compound, system, theory, remark, transition-state Bader charge of the reacting O atom [e], transition-state Bader charge of the reacting B atom [e], transition-state Bader charge of the reacting Hf atom [e], transition-state Bader charge of the reacting Cl atom [e]
amorphous HfO2 with 6.7 OH per nm², "reaction O-[C6H12BO2]* + HfCl4 → O-HfCl3* + [C6H12BO2]Cl at a full inhibitor layer of pinacolborane (bound by HBpin + H* → BC6H12O2* + H2; 3.3 per nm²), less one molecule per cell,, 1.19 nm² cell", r2SCAN+rVV10, one patch of a glass that a learned potential made, -1.28, 2.32, 2.56, -0.71